Relaxed structures from a DFT study of F at the (21-31) twin boundary in hcp Ru

They can include metastable forms and reference structures, such as a clean host or a free molecule. Learned potentials proposed many of the starting structures, and made any amorphous part.

A periodic cell (FRu167), relaxed in r2SCAN with the first 24 atoms held:
168
Lattice="8.6692 6.1701 0 -6.474 6.1701 0 0 0 24.8674" pbc="T T T"
Ru -2.416 6.273 0.571
Ru 2.632 6.273 0.571
Ru 7.68 6.273 0.571
Ru -1.919 2.56 0.914
Ru 3.129 2.56 0.914
Ru 1.702 8.73 0.914
Ru -0.534 4.715 1.592
Ru 4.514 4.715 1.592
Ru 3.087 10.885 1.592
Ru 0.551 2.303 1.689
Ru -0.875 8.473 1.689
Ru 4.173 8.473 1.689
Ru -2.361 2.955 23.524
Ru 2.687 2.955 23.524
Ru -3.431 5.287 23.465
Ru 1.617 5.287 23.465
Ru 6.665 5.287 23.465
Ru 1.261 9.125 23.524
Ru 0.234 3.251 24.295
Ru -1.192 9.421 24.295
Ru 3.856 9.421 24.295
Ru -5.105 6.892 24.648
Ru -0.057 6.892 24.648
Ru 4.99 6.892 24.648
Ru -3.015 4.414 2.408
Ru 2.031 4.414 2.409
Ru 0.605 10.584 2.406
Ru -4.115 6.796 2.519
Ru 0.931 6.796 2.516
Ru 5.981 6.795 2.517
Ru -0.16 0.365 3.269
Ru -1.587 6.535 3.269
Ru 3.461 6.535 3.268
Ru -1.242 2.763 3.485
Ru 3.804 2.763 3.483
Ru 2.377 8.933 3.482
Ru 1.276 2.472 4.17
Ru -0.152 8.639 4.167
Ru 4.897 8.64 4.164
Ru -4.861 4.875 4.267
Ru 0.185 4.875 4.273
Ru 5.233 4.873 4.267
Ru -2.34 4.586 5.005
Ru 2.708 4.585 5.003
Ru 1.282 10.756 5.003
Ru 1.64 6.981 5.148
Ru 6.691 6.983 5.149
Ru -3.407 6.985 5.15
Ru 0.543 0.526 5.867
Ru -0.886 6.695 5.871
Ru 4.163 6.69 5.865
Ru -0.531 2.944 6.036
Ru -1.965 9.113 6.033
Ru 3.088 9.112 6.027
Ru 0.566 8.802 6.743
Ru 5.621 8.807 6.745
Ru 1.988 2.635 6.76
Ru -4.135 5.058 6.892
Ru 0.911 5.055 6.895
Ru 5.958 5.051 6.892
Ru -1.608 4.768 7.642
Ru 3.43 4.767 7.646
Ru 2.012 10.941 7.637
Ru -2.664 7.169 7.783
Ru 2.385 7.163 7.766
Ru 7.433 7.166 7.768
Ru -5.201 6.879 8.504
Ru -0.145 6.87 8.499
Ru 4.904 6.872 8.481
Ru -1.245 9.287 8.611
Ru 3.81 9.289 8.602
Ru 0.192 3.125 8.673
Ru -2.311 2.823 9.283
Ru 2.709 2.838 9.332
Ru 1.318 8.989 9.282
Ru -3.441 5.207 9.54
Ru 6.664 5.21 9.539
Ru 1.603 5.2 9.573
Ru -0.931 4.925 10.299
Ru 4.134 4.92 10.264
Ru 2.7 11.096 10.277
Ru -0.547 1.144 10.389
Ru -1.958 7.296 10.376
Ru 3.087 7.3 10.363
Ru -4.476 7.095 11.043
Ru 5.622 7.071 11.035
Ru 0.574 7.07 11.057
Ru -0.476 9.406 11.087
Ru 4.557 9.411 11.077
Ru 0.932 3.309 11.203
Ru -1.709 2.97 11.889
Ru 3.427 2.955 11.854
Ru 1.978 9.103 11.858
Ru 7.291 5.442 12.206
Ru -2.845 5.466 12.225
Ru 2.253 5.488 12.207
Ru -5.489 5.986 13.019
Ru -0.454 5.953 13.028
Ru 4.622 6.056 13.002
F 0.646 2.754 13.194
Ru 4.122 9.739 13.358
Ru -0.903 9.77 13.354
Ru -0.937 1.416 14.044
Ru -2.296 7.611 13.984
Ru 2.727 7.595 14.006
Ru -1.963 3.875 14.086
Ru 3.103 3.858 14.108
Ru 1.66 10.021 14.121
Ru 1.64 1.716 14.821
Ru 0.167 7.907 14.821
Ru 5.199 7.914 14.847
Ru -3.773 5.526 14.944
Ru 1.268 5.504 14.929
Ru 6.344 5.563 14.928
Ru -1.246 5.787 15.668
Ru 3.808 5.797 15.683
Ru 2.365 11.962 15.699
Ru -0.172 3.404 15.89
Ru -1.61 9.564 15.906
Ru 3.445 9.57 15.92
Ru -2.699 3.697 16.58
Ru 2.347 3.699 16.576
Ru 0.922 9.863 16.584
Ru 2.013 7.438 16.659
Ru -3.038 7.461 16.671
Ru 7.061 7.462 16.688
Ru 0.922 1.579 17.413
Ru 4.534 7.75 17.431
Ru -0.507 7.752 17.417
Ru -4.49 5.353 17.57
Ru 0.557 5.353 17.561
Ru 5.607 5.357 17.569
Ru 3.081 5.647 18.282
Ru -1.969 5.653 18.286
Ru 1.654 11.818 18.292
Ru -0.881 3.229 18.421
Ru 4.157 3.229 18.447
Ru 2.728 9.397 18.454
Ru -3.416 3.542 19.16
Ru 1.63 3.542 19.16
Ru 0.2 9.709 19.162
Ru -3.764 7.298 19.309
Ru 1.286 7.295 19.309
Ru 6.333 7.295 19.313
Ru 0.184 1.414 20.059
Ru -1.242 7.581 20.059
Ru 3.804 7.58 20.064
Ru -5.235 5.19 20.191
Ru -0.188 5.186 20.187
Ru 4.862 5.188 20.187
Ru -2.703 5.485 20.905
Ru 2.345 5.484 20.906
Ru 7.392 5.484 20.911
Ru -1.615 3.069 21.027
Ru 3.433 3.067 21.028
Ru 2.004 9.236 21.027
Ru 0.883 3.364 21.712
Ru -0.544 9.537 21.714
Ru 4.504 9.536 21.714
Ru -4.455 7.156 21.963
Ru 0.592 7.156 21.962
Ru 5.639 7.157 21.965
Ru -0.499 1.274 22.693
Ru -1.924 7.444 22.695
Ru 3.122 7.443 22.697
Ru -0.888 5.056 22.789
Ru 4.16 5.057 22.793
Ru 2.734 11.227 22.793

A periodic cell (FRu167), relaxed in r2SCAN with the first 24 atoms held:
168
Lattice="8.6692 6.1701 0 -6.474 6.1701 0 0 0 24.8674" pbc="T T T"
Ru -2.416 6.273 0.571
Ru 2.632 6.273 0.571
Ru 7.68 6.273 0.571
Ru -1.919 2.56 0.914
Ru 3.129 2.56 0.914
Ru 1.702 8.73 0.914
Ru -0.534 4.715 1.592
Ru 4.514 4.715 1.592
Ru 3.087 10.885 1.592
Ru 0.551 2.303 1.689
Ru -0.875 8.473 1.689
Ru 4.173 8.473 1.689
Ru -2.361 2.955 23.524
Ru 2.687 2.955 23.524
Ru -3.431 5.287 23.465
Ru 1.617 5.287 23.465
Ru 6.665 5.287 23.465
Ru 1.261 9.125 23.524
Ru 0.234 3.251 24.295
Ru -1.192 9.421 24.295
Ru 3.856 9.421 24.295
Ru -5.105 6.892 24.648
Ru -0.057 6.892 24.648
Ru 4.99 6.892 24.648
Ru -3.016 4.41 2.403
Ru 2.032 4.41 2.402
Ru 0.606 10.58 2.404
Ru -4.115 6.791 2.513
Ru 0.934 6.792 2.512
Ru 5.981 6.791 2.514
Ru -0.158 0.359 3.263
Ru -1.584 6.529 3.262
Ru 3.463 6.529 3.262
Ru -1.244 2.754 3.478
Ru 3.806 2.754 3.479
Ru 2.379 8.924 3.479
Ru 1.278 2.458 4.161
Ru -0.147 8.63 4.163
Ru 4.899 8.63 4.162
Ru -4.861 4.864 4.258
Ru 0.188 4.864 4.26
Ru 5.235 4.865 4.259
Ru -2.338 4.573 4.993
Ru 2.712 4.575 4.994
Ru 1.285 10.742 4.998
Ru -3.401 6.97 5.137
Ru 1.645 6.971 5.14
Ru 6.694 6.97 5.139
Ru 0.548 0.508 5.859
Ru -0.879 6.679 5.858
Ru 4.169 6.679 5.859
Ru -0.528 2.93 6.022
Ru -1.955 9.099 6.022
Ru 3.093 9.099 6.025
Ru 2.001 2.619 6.732
Ru 0.575 8.789 6.738
Ru 5.624 8.788 6.737
Ru -4.131 5.036 6.885
Ru 0.919 5.035 6.88
Ru 5.968 5.036 6.883
Ru -1.602 4.75 7.63
Ru 3.445 4.752 7.634
Ru 2.016 10.916 7.634
Ru -2.66 7.147 7.756
Ru 2.39 7.144 7.761
Ru 7.438 7.143 7.762
Ru -0.14 6.845 8.485
Ru -5.189 6.852 8.481
Ru 4.906 6.851 8.478
Ru 0.198 3.093 8.594
Ru -1.231 9.264 8.603
Ru 3.81 9.264 8.603
Ru -2.303 2.798 9.282
Ru 2.739 2.803 9.284
Ru 1.312 8.944 9.318
Ru -3.439 5.183 9.52
Ru 1.608 5.19 9.543
Ru 6.666 5.181 9.527
Ru -0.919 4.901 10.232
Ru 4.13 4.906 10.252
Ru -1.96 7.279 10.331
Ru 2.703 11.069 10.261
Ru -0.526 1.116 10.36
Ru 3.083 7.285 10.358
Ru -4.46 7.055 11.044
Ru 5.633 7.067 11.026
Ru 0.945 3.236 11.096
Ru 0.553 7.038 11.059
Ru -0.487 9.409 11.092
Ru 4.577 9.414 11.095
Ru -1.629 2.936 11.865
Ru 3.409 2.919 11.853
Ru 1.976 9.083 11.87
Ru -2.746 5.407 12.191
Ru 2.313 5.443 12.156
Ru 7.306 5.449 12.204
Ru -5.481 6.065 12.994
Ru 4.626 6.092 13.006
F -0.4 6.898 12.991
Ru 0.54 3.593 13.388
Ru -0.941 9.837 13.359
Ru 4.117 9.774 13.354
Ru -0.899 1.45 14.026
Ru -2.347 7.637 14
Ru -1.969 3.879 14.117
Ru 3.075 3.884 14.112
Ru 2.724 7.635 14.053
Ru 1.646 10.048 14.116
Ru 1.597 1.764 14.817
Ru 5.216 7.939 14.849
Ru -3.777 5.55 14.945
Ru 0.162 7.933 14.862
Ru 1.264 5.508 14.95
Ru 6.312 5.562 14.963
Ru -1.279 5.807 15.732
Ru 3.774 5.822 15.702
Ru 2.358 11.986 15.698
Ru -0.184 3.42 15.919
Ru -1.618 9.599 15.916
Ru 3.437 9.589 15.911
Ru -2.706 3.711 16.601
Ru 2.336 3.733 16.589
Ru 0.908 9.857 16.576
Ru -3.047 7.494 16.692
Ru 2.011 7.482 16.708
Ru 7.06 7.48 16.7
Ru 0.912 1.602 17.43
Ru -0.513 7.77 17.434
Ru 4.531 7.77 17.433
Ru -4.501 5.378 17.57
Ru 0.553 5.378 17.583
Ru 5.603 5.37 17.572
Ru -1.972 5.669 18.28
Ru 3.075 5.668 18.296
Ru 1.651 11.838 18.296
Ru -0.893 3.243 18.461
Ru 4.152 3.246 18.462
Ru 2.723 9.416 18.452
Ru -3.426 3.558 19.17
Ru 1.623 3.556 19.17
Ru 0.195 9.725 19.172
Ru -3.767 7.308 19.315
Ru 1.278 7.309 19.325
Ru 6.327 7.308 19.321
Ru 0.181 1.42 20.069
Ru -1.248 7.592 20.071
Ru 3.802 7.593 20.07
Ru -5.239 5.199 20.197
Ru -0.194 5.198 20.196
Ru 4.857 5.2 20.199
Ru -2.708 5.493 20.916
Ru 2.341 5.493 20.915
Ru 7.389 5.494 20.913
Ru -1.62 3.078 21.034
Ru 3.428 3.076 21.034
Ru 2.002 9.248 21.034
Ru 0.879 3.372 21.719
Ru -0.546 9.542 21.718
Ru 4.502 9.544 21.718
Ru -4.459 7.164 21.971
Ru 0.589 7.162 21.972
Ru 5.636 7.162 21.969
Ru -0.501 1.278 22.696
Ru -1.927 7.447 22.699
Ru 3.121 7.448 22.699
Ru -0.889 5.061 22.798
Ru 4.159 5.061 22.797
Ru 2.733 11.232 22.797

A periodic cell (FRu167), relaxed in r2SCAN with the first 24 atoms held:
168
Lattice="8.6692 6.1701 0 -6.474 6.1701 0 0 0 24.8674" pbc="T T T"
Ru -2.416 6.273 0.571
Ru 2.632 6.273 0.571
Ru 7.68 6.273 0.571
Ru -1.919 2.56 0.914
Ru 3.129 2.56 0.914
Ru 1.702 8.73 0.914
Ru -0.534 4.715 1.592
Ru 4.514 4.715 1.592
Ru 3.087 10.885 1.592
Ru 0.551 2.303 1.689
Ru -0.875 8.473 1.689
Ru 4.173 8.473 1.689
Ru -2.361 2.955 23.524
Ru 2.687 2.955 23.524
Ru -3.431 5.287 23.465
Ru 1.617 5.287 23.465
Ru 6.665 5.287 23.465
Ru 1.261 9.125 23.524
Ru 0.234 3.251 24.295
Ru -1.192 9.421 24.295
Ru 3.856 9.421 24.295
Ru -5.105 6.892 24.648
Ru -0.057 6.892 24.648
Ru 4.99 6.892 24.648
Ru -3.012 4.41 2.408
Ru 2.034 4.409 2.405
Ru 0.607 10.579 2.406
Ru -4.114 6.79 2.515
Ru 0.935 6.791 2.517
Ru 5.984 6.793 2.516
Ru -0.157 0.36 3.266
Ru -1.583 6.529 3.264
Ru 3.466 6.528 3.265
Ru -1.24 2.753 3.485
Ru 3.806 2.752 3.481
Ru 2.382 8.922 3.483
Ru 1.278 2.459 4.172
Ru -0.146 8.63 4.163
Ru 4.902 8.628 4.166
Ru -4.856 4.864 4.262
Ru 0.188 4.865 4.264
Ru 5.24 4.865 4.264
Ru -2.329 4.57 5.011
Ru 2.713 4.573 4.993
Ru 1.289 10.743 4.999
Ru -3.4 6.968 5.145
Ru 1.648 6.968 5.14
Ru 6.696 6.971 5.141
Ru 0.554 0.509 5.862
Ru -0.879 6.68 5.859
Ru 4.17 6.678 5.869
Ru -1.956 9.101 6.024
Ru 3.094 9.097 6.026
Ru -0.516 2.931 6.064
Ru 0.578 8.783 6.741
Ru 5.627 8.788 6.743
Ru 2.003 2.617 6.751
Ru -4.123 5.039 6.894
Ru 0.927 5.038 6.891
Ru 5.971 5.032 6.887
Ru 3.448 4.745 7.633
Ru 2.029 10.922 7.63
Ru -1.595 4.754 7.654
Ru -2.648 7.136 7.768
Ru 2.382 7.123 7.782
Ru 7.444 7.144 7.758
Ru -5.193 6.86 8.498
Ru -0.145 6.852 8.473
Ru 4.909 6.854 8.477
Ru 0.209 3.091 8.644
Ru -1.23 9.265 8.597
Ru 3.82 9.273 8.602
Ru -2.29 2.792 9.281
Ru 2.769 2.787 9.303
Ru 1.317 8.979 9.282
Ru 1.607 5.187 9.517
Ru 6.679 5.203 9.55
Ru -3.422 5.178 9.556
Ru 4.101 4.91 10.248
Ru 2.717 11.058 10.278
Ru -0.568 1.096 10.351
Ru -0.878 4.837 10.355
Ru -1.934 7.258 10.363
Ru 3.091 7.294 10.354
Ru -4.431 7.04 10.992
Ru 5.61 7.041 11.034
Ru 0.591 7.056 11.011
Ru -0.495 9.405 11.075
Ru 4.551 9.376 11.102
F 1.251 2.741 11.683
Ru -1.708 2.935 11.844
Ru 3.435 2.952 11.823
Ru 1.945 9.086 11.864
Ru 7.283 5.437 12.214
Ru -2.819 5.472 12.229
Ru 2.251 5.505 12.245
Ru -5.509 6.03 13.001
Ru -0.451 6.094 12.986
Ru 4.617 6.078 13.015
Ru 0.436 3.686 13.287
Ru -0.956 9.77 13.345
Ru 4.109 9.768 13.351
Ru -0.9 1.468 13.988
Ru -2.33 7.626 14.031
Ru 2.726 7.627 14.032
Ru -2.002 3.875 14.111
Ru 3.057 3.869 14.101
Ru 1.639 10.038 14.123
Ru 1.579 1.761 14.803
Ru 0.155 7.94 14.832
Ru 5.208 7.934 14.843
Ru 6.305 5.548 14.939
Ru -3.797 5.555 14.946
Ru 1.253 5.558 14.921
Ru -1.28 5.818 15.691
Ru 3.771 5.813 15.69
Ru 2.347 11.989 15.682
Ru -0.176 3.418 15.834
Ru -1.619 9.591 15.906
Ru 3.432 9.593 15.914
Ru -2.701 3.716 16.589
Ru 2.337 3.716 16.583
Ru 0.912 9.887 16.595
Ru -3.049 7.484 16.681
Ru 2.002 7.479 16.686
Ru 7.053 7.482 16.688
Ru 0.902 1.61 17.41
Ru -0.522 7.77 17.422
Ru 4.529 7.77 17.427
Ru -4.505 5.376 17.568
Ru 0.544 5.37 17.565
Ru 5.594 5.376 17.568
Ru -1.977 5.665 18.282
Ru 3.069 5.663 18.286
Ru 1.645 11.836 18.288
Ru -0.896 3.248 18.45
Ru 4.148 3.243 18.453
Ru 2.723 9.415 18.456
Ru -3.427 3.556 19.164
Ru 1.617 3.557 19.16
Ru 0.192 9.727 19.166
Ru -3.774 7.308 19.311
Ru 1.275 7.307 19.31
Ru 6.325 7.309 19.308
Ru 0.177 1.423 20.06
Ru -1.25 7.592 20.064
Ru 3.798 7.592 20.065
Ru -5.242 5.201 20.191
Ru -0.195 5.199 20.186
Ru 4.852 5.2 20.192
Ru -2.709 5.494 20.91
Ru 2.338 5.494 20.91
Ru 7.386 5.495 20.909
Ru -1.621 3.078 21.027
Ru 3.426 3.078 21.028
Ru 2 9.246 21.03
Ru 0.878 3.373 21.714
Ru -0.548 9.543 21.716
Ru 4.5 9.543 21.715
Ru -4.46 7.163 21.964
Ru 0.587 7.162 21.967
Ru 5.635 7.162 21.968
Ru -0.501 1.278 22.694
Ru -1.928 7.448 22.694
Ru 3.12 7.447 22.696
Ru -0.889 5.061 22.794
Ru 4.158 5.061 22.794
Ru 2.732 11.231 22.793

A periodic cell (FRu167), relaxed in r2SCAN with the first 24 atoms held:
168
Lattice="8.6692 6.1701 0 -6.474 6.1701 0 0 0 24.8674" pbc="T T T"
Ru -2.416 6.273 0.571
Ru 2.632 6.273 0.571
Ru 7.68 6.273 0.571
Ru -1.919 2.56 0.914
Ru 3.129 2.56 0.914
Ru 1.702 8.73 0.914
Ru -0.534 4.715 1.592
Ru 4.514 4.715 1.592
Ru 3.087 10.885 1.592
Ru 0.551 2.303 1.689
Ru -0.875 8.473 1.689
Ru 4.173 8.473 1.689
Ru -2.361 2.955 23.524
Ru 2.687 2.955 23.524
Ru -3.431 5.287 23.465
Ru 1.617 5.287 23.465
Ru 6.665 5.287 23.465
Ru 1.261 9.125 23.524
Ru 0.234 3.251 24.295
Ru -1.192 9.421 24.295
Ru 3.856 9.421 24.295
Ru -5.105 6.892 24.648
Ru -0.057 6.892 24.648
Ru 4.99 6.892 24.648
Ru -3.015 4.413 2.405
Ru 2.033 4.414 2.408
Ru 0.606 10.583 2.407
Ru -4.113 6.795 2.517
Ru 0.934 6.794 2.516
Ru 5.982 6.795 2.517
Ru -0.156 0.364 3.267
Ru -1.584 6.535 3.267
Ru 3.464 6.534 3.268
Ru -1.242 2.76 3.482
Ru 3.806 2.761 3.483
Ru 2.381 8.932 3.482
Ru 1.279 2.468 4.164
Ru -0.147 8.639 4.164
Ru 4.9 8.635 4.167
Ru -4.857 4.872 4.262
Ru 0.19 4.872 4.266
Ru 5.238 4.873 4.268
Ru -2.333 4.583 4.999
Ru 2.711 4.583 5.002
Ru 1.289 10.755 5.001
Ru -3.4 6.984 5.147
Ru 1.647 6.981 5.146
Ru 6.694 6.981 5.144
Ru 0.548 0.521 5.863
Ru -0.879 6.694 5.863
Ru 4.17 6.692 5.868
Ru -0.524 2.942 6.034
Ru -1.949 9.113 6.031
Ru 3.093 9.11 6.03
Ru 0.572 8.802 6.742
Ru 5.623 8.798 6.742
Ru 2.009 2.634 6.764
Ru -4.126 5.048 6.885
Ru 0.92 5.057 6.893
Ru 5.971 5.05 6.894
Ru -1.599 4.766 7.635
Ru 3.447 4.768 7.639
Ru 2.023 10.938 7.637
Ru -2.655 7.157 7.773
Ru 2.383 7.168 7.772
Ru 7.435 7.155 7.764
Ru 4.902 6.844 8.515
Ru -5.187 6.867 8.484
Ru -0.15 6.876 8.496
Ru 0.198 3.117 8.615
Ru -1.238 9.29 8.618
Ru 3.824 9.284 8.611
Ru -2.292 2.816 9.286
Ru 2.75 2.824 9.286
Ru 1.321 8.99 9.294
Ru -3.425 5.194 9.52
Ru 1.626 5.206 9.543
Ru 6.679 5.21 9.554
Ru -0.899 4.921 10.272
Ru 4.12 4.909 10.281
Ru 2.736 11.123 10.28
Ru -0.53 1.139 10.363
Ru -1.934 7.327 10.363
Ru 3.088 7.302 10.369
Ru -4.473 7.069 11.015
Ru 0.571 7.1 11.038
Ru 0.976 3.288 11.103
Ru 5.635 7.069 11.055
Ru -0.481 9.423 11.12
Ru 4.586 9.412 11.086
Ru 2.019 9.125 11.843
Ru -1.626 2.938 11.857
Ru -2.827 5.416 12.206
Ru 2.194 5.538 12.242
Ru 7.323 5.485 12.219
F -3.237 8.462 12.32
Ru -5.469 6.042 13.015
Ru -0.472 6.05 12.995
Ru 4.583 6.031 12.988
Ru 0.485 3.624 13.349
Ru -0.868 9.757 13.326
Ru 4.112 9.76 13.367
Ru -0.892 1.451 14.014
Ru 3.092 3.819 13.996
Ru 2.728 7.614 14.03
Ru -1.996 3.857 14.118
Ru -2.311 7.585 14.098
Ru 1.636 10.03 14.114
Ru 1.577 1.736 14.849
Ru 0.181 7.902 14.842
Ru 5.209 7.921 14.84
Ru 1.273 5.531 14.917
Ru 6.306 5.546 14.939
Ru -3.792 5.53 14.962
Ru -1.274 5.806 15.684
Ru 3.778 5.773 15.658
Ru 2.354 11.969 15.695
Ru -0.18 3.4 15.908
Ru -1.612 9.572 15.886
Ru 3.431 9.576 15.918
Ru 2.349 3.703 16.54
Ru -2.706 3.693 16.598
Ru 0.91 9.868 16.591
Ru -3.036 7.464 16.689
Ru 2.013 7.461 16.685
Ru 7.056 7.466 16.684
Ru 0.917 1.589 17.43
Ru -0.514 7.76 17.422
Ru 4.533 7.751 17.423
Ru -4.499 5.359 17.577
Ru 0.552 5.354 17.564
Ru 5.592 5.36 17.561
Ru 3.074 5.649 18.279
Ru -1.972 5.651 18.293
Ru 1.645 11.821 18.289
Ru 4.148 3.231 18.44
Ru -0.894 3.232 18.455
Ru 2.725 9.4 18.455
Ru -3.427 3.543 19.168
Ru 1.627 3.544 19.156
Ru 0.192 9.715 19.163
Ru -3.77 7.299 19.32
Ru 1.28 7.296 19.312
Ru 6.327 7.296 19.312
Ru 0.18 1.413 20.064
Ru -1.246 7.582 20.064
Ru 3.8 7.582 20.063
Ru -5.24 5.19 20.194
Ru -0.19 5.19 20.188
Ru 4.855 5.19 20.188
Ru -2.706 5.485 20.911
Ru 2.341 5.485 20.905
Ru 7.387 5.486 20.911
Ru -1.619 3.067 21.03
Ru 3.429 3.07 21.026
Ru 2.001 9.239 21.029
Ru 0.881 3.368 21.714
Ru -0.548 9.537 21.715
Ru 4.5 9.536 21.716
Ru -4.459 7.158 21.967
Ru 0.589 7.157 21.965
Ru 5.636 7.158 21.966
Ru -0.501 1.274 22.698
Ru -1.926 7.445 22.696
Ru 3.121 7.443 22.695
Ru -0.888 5.058 22.794
Ru 4.158 5.057 22.792
Ru 2.732 11.228 22.796

A periodic cell (FRu168), relaxed in r2SCAN with the first 24 atoms held:
169
Lattice="8.6692 6.1701 0 -6.474 6.1701 0 0 0 24.8674" pbc="T T T"
Ru -2.416 6.273 0.571
Ru 2.632 6.273 0.571
Ru 7.68 6.273 0.571
Ru -1.919 2.56 0.914
Ru 3.129 2.56 0.914
Ru 1.702 8.73 0.914
Ru -0.534 4.715 1.592
Ru 4.514 4.715 1.592
Ru 3.087 10.885 1.592
Ru 0.551 2.303 1.689
Ru -0.875 8.473 1.689
Ru 4.173 8.473 1.689
Ru -2.361 2.955 23.524
Ru 2.687 2.955 23.524
Ru -3.431 5.287 23.465
Ru 1.617 5.287 23.465
Ru 6.665 5.287 23.465
Ru 1.261 9.125 23.524
Ru 0.234 3.251 24.295
Ru -1.192 9.421 24.295
Ru 3.856 9.421 24.295
Ru -5.105 6.892 24.648
Ru -0.057 6.892 24.648
Ru 4.99 6.892 24.648
Ru -3.016 4.415 2.396
Ru 2.031 4.415 2.397
Ru 0.604 10.584 2.396
Ru -4.115 6.794 2.506
Ru 0.933 6.795 2.507
Ru 5.98 6.795 2.507
Ru -0.159 0.364 3.253
Ru -1.585 6.535 3.256
Ru 3.463 6.535 3.255
Ru -1.242 2.763 3.471
Ru 3.805 2.762 3.473
Ru 2.379 8.933 3.471
Ru 1.28 2.47 4.152
Ru -4.86 4.873 4.248
Ru -0.147 8.638 4.154
Ru 4.9 8.639 4.153
Ru 0.189 4.874 4.252
Ru 5.236 4.873 4.25
Ru -2.336 4.586 4.984
Ru 2.712 4.585 4.985
Ru 1.285 10.755 4.984
Ru -3.401 6.982 5.129
Ru 1.646 6.981 5.131
Ru 6.694 6.982 5.128
Ru 0.548 0.523 5.839
Ru -0.878 6.693 5.849
Ru 4.17 6.694 5.848
Ru -0.528 2.944 6.008
Ru -1.955 9.114 6.012
Ru 3.094 9.114 6.009
Ru 2.002 2.634 6.721
Ru 0.576 8.805 6.723
Ru 5.624 8.805 6.721
Ru -4.13 5.051 6.866
Ru 0.922 5.055 6.869
Ru 5.966 5.053 6.871
Ru -1.603 4.767 7.614
Ru 3.449 4.772 7.613
Ru 2.017 10.938 7.607
Ru -2.655 7.162 7.745
Ru 2.392 7.166 7.746
Ru 7.439 7.164 7.736
Ru -5.192 6.864 8.457
Ru -0.139 6.873 8.466
Ru 4.906 6.872 8.466
Ru 0.194 3.113 8.586
Ru -1.227 9.288 8.587
Ru 3.818 9.287 8.582
Ru -2.301 2.818 9.269
Ru 2.751 2.824 9.27
Ru 1.322 8.993 9.27
Ru -3.43 5.204 9.501
Ru 1.619 5.213 9.506
Ru 6.663 5.207 9.515
Ru -0.92 4.926 10.235
Ru 4.134 4.926 10.245
Ru 2.705 11.087 10.239
Ru -0.541 1.137 10.319
Ru -1.946 7.298 10.339
Ru 3.092 7.304 10.346
Ru -4.457 7.077 10.941
Ru 0.949 3.311 11.036
Ru 0.582 7.084 11.029
Ru 5.628 7.079 11.024
Ru -0.471 9.419 11.075
Ru 4.573 9.415 11.058
Ru -1.628 2.951 11.848
Ru 3.45 2.96 11.826
Ru 2 9.122 11.845
Ru 7.218 5.431 12.198
Ru -2.82 5.458 12.192
Ru 2.237 5.455 12.216
F 1.346 1.499 12.877
Ru -5.557 5.653 12.974
Ru 4.614 6.048 13.01
Ru -0.443 6.061 12.995
Ru 0.466 3.668 13.368
Ru 4.217 9.645 13.36
Ru -0.938 9.753 13.366
Ru 2.725 7.585 14.049
Ru -0.989 1.436 14.059
Ru -1.982 3.861 14.132
Ru 3.073 3.866 14.121
Ru -2.307 7.623 14.073
Ru 1.645 9.99 14.126
Ru 0.158 7.903 14.852
Ru 5.217 7.877 14.894
Ru 1.618 1.797 14.97
Ru -3.784 5.517 14.966
Ru 1.255 5.537 14.964
Ru 6.309 5.51 14.967
Ru -1.27 5.792 15.719
Ru 3.776 5.787 15.72
Ru 2.345 11.955 15.688
Ru -0.205 3.408 15.937
Ru -1.611 9.56 15.926
Ru 3.438 9.563 15.931
Ru -2.715 3.698 16.612
Ru 2.333 3.676 16.61
Ru 0.915 9.862 16.606
Ru -3.034 7.452 16.729
Ru 2.008 7.46 16.711
Ru 7.057 7.457 16.725
Ru -0.513 7.752 17.449
Ru 0.911 1.583 17.454
Ru 4.529 7.751 17.457
Ru -4.504 5.354 17.586
Ru 0.553 5.358 17.59
Ru 5.599 5.355 17.592
Ru -1.975 5.646 18.309
Ru 3.078 5.653 18.313
Ru 1.647 11.817 18.308
Ru -0.897 3.226 18.476
Ru 4.152 3.232 18.471
Ru 2.724 9.401 18.468
Ru -3.428 3.541 19.181
Ru 1.621 3.541 19.183
Ru 0.195 9.711 19.181
Ru -3.77 7.293 19.335
Ru 1.278 7.294 19.332
Ru 6.328 7.294 19.334
Ru 0.177 1.408 20.091
Ru -1.247 7.58 20.079
Ru 3.8 7.579 20.082
Ru -5.241 5.188 20.206
Ru -0.192 5.188 20.207
Ru 4.855 5.188 20.209
Ru -2.707 5.484 20.923
Ru 2.341 5.484 20.923
Ru 7.388 5.483 20.923
Ru -1.621 3.068 21.044
Ru 3.428 3.066 21.041
Ru 2.002 9.238 21.042
Ru 0.878 3.365 21.727
Ru -0.548 9.535 21.725
Ru 4.499 9.535 21.726
Ru -4.459 7.157 21.98
Ru 0.588 7.157 21.975
Ru 5.634 7.157 21.979
Ru -0.502 1.272 22.708
Ru -1.928 7.443 22.707
Ru 3.119 7.443 22.708
Ru -0.889 5.058 22.805
Ru 4.158 5.058 22.805
Ru 2.732 11.227 22.803
